Simulation summary

At the r²SCAN+rVV10//rev-vdW-DF2 level, the formation of Al(CH₃)₂* and H* from AlH(CH₃)₂* on the Al/Ni-terminated NiAl(110) slab at an initial coverage of 22.4 Ni* per nm² (in-plane cell area 0.94 nm²) (remark: the same calculation in rev-vdW-DF2 missed its lab check on clean surfaces' barriers; may include the slab's own magnetism; an adsorbed state may be short-lived) shows an activation barrier for the back reaction starting from separately adsorbed products of 0.32 eV.
At the rev-vdW-DF2 level, the reaction HCl* → Cl* + H* on Si-terminated MnP-type RhSi(011) (axes b < a < c) precovered with 15.2 F per nm² (1.58 nm² cell) (remark: this method missed its lab check on clean surfaces' barriers; the surface itself rearranges; the layer rearranges into a lower form than its reference; an adsorbed state may be short-lived; the layer has a lower arrangement that the search missed; may include a further rebuilding of the surface; the layer is metastable; only an estimate, as no saddle converged; a reactant or product has no intact minimum) shows an activation barrier for the back reaction starting from separately adsorbed products of 0.74 eV.